{"formula": "indium(I) iodide", "case": "thin film exposing the (001) face, about 12 Å thick, with Tl for the outermost In", "xc": "PBEsol", "avg. NN distance r_NN [angstrom]": 3.236, "vertical height h between the lowest and highest atoms [angstrom]": 9.408, "nearest-neighbour distance from a substitution site to the rest of the slab [angstrom]": 3.333}
{"formula": "sodium azide", "sg": "C2/m", "case": "(100) surface, 11.8 Å film", "xc": "PBEsol", "avg. NN distance r_NN [angstrom]": 1.501, "film thickness (nucleus to nucleus) [angstrom]": 9.688, "shortest interatomic distance d_min [angstrom]": 1.176}
{"formula": "sinoite (disilicon dinitride oxide)", "case": "(010) surface, 11.0 Å film", "xc": "HSE06@PBE", "IP [eV]": 7.47}
{"formula": "Li2Nb2N3F3", "sg": "C2", "xc": "HSE06@PBE", "calculated E_gap [eV]": 2.80}
{"formula": "YVAl6", "sg": "I4mm", "case": "(100) surface, 8.0 Å film", "xc": "LDA", "workfunction [eV]": 4.33}
{"formula": "Ga3Al2As3P2", "sg": "Cm", "xc": "PBE", "calculated E_gap [eV]": 1.16}
{"formula": "CsCl-type thallium iodide", "case": "neutral iodine self-interstitial (I_i), 32-atom cell", "expt.": "undoped TlI (Cmcm): band gap 2.79 eV", "xc": "B3LYP", "remark": "doubtful: the k-mesh, or the interpolation on it, may be too coarse", "calculated maximum bandgap in the neighbourhood of the Fermi energy [eV]": 0.943, "calculated energy separation between the highest filled and lowest empty states [eV]": 0.943}
{"formula": "Mg3ZnS4", "sg": "P-43m", "xc": "MACE-MPA-0 (machine-learned potential)", "cell volume per atom [Å^3/atom]": 22.4}